crystal  symmetry  system  method  result
PtCo3Fe4  #123  -  MACE-MPA-0 (machine-learned potential)  compression modulus 204 GPa
Pb4SiC3  P3m1  at 6 GPa  r2SCAN+rVV10  DOS near E_F (about ±0.2 eV) 0.269 states/eV per atom